| Compound | Case | Method | Remark | Unsigned quadrupolar coupling C_Q of the ²H nucleus, average of 29 sites [MHz] | Lowest absolute value of C_Q(²H) across 29 sites [MHz] | Largest ²H NMR quadrupolar coupling magnitude C_Q in a set of 29 sites [MHz] | Variability (1 SD) in the magnitude of the ²H QCC (C_Q) across 29 sites [MHz] | Average of abs(C_Q) for hydrogen-2 over the 6 sites where it is bound to 1 Ga [MHz] |
|---|---|---|---|---|---|---|---|---|
| amorphous InGaZnO4 of low density (5.53 g/cm³) | H on metal at an O vacancy holding one H (charge -1; with two electrons trapped on metals) | LAK on r2SCAN geometries | such values missed their lab check, which had only other elements; a learned potential made the glass; some sites may ionize in a larger cell; some sites aren't minima in HSE06; some sites include a lasting rearrangement of the glass; most sites are probably less stable than at charge +1 | 0.066 | 0.024 | 0.093 | 0.018 | 0.076 |